Compound, Symmetry, Case, Functional, Remark, Isotropic ²⁹Si hyperfine parameter A_iso [MHz], Axial spin-dipolar term b of the ²⁹Si A-tensor (A∥ = a_iso + 2b) [MHz]
diamond cubic Si, Fd-3m, "Cd on Si's site, charge +1, spin 3/2, about Td symmetry, nucleus: Si with 4 Si at 2.35 to 2.36 Å, 5.97 Å from the atom with the most spin, mean of 12 alike", PBEsol on HSE06 geometries, the isotropic part lacks core polarization, -3.97, -1.44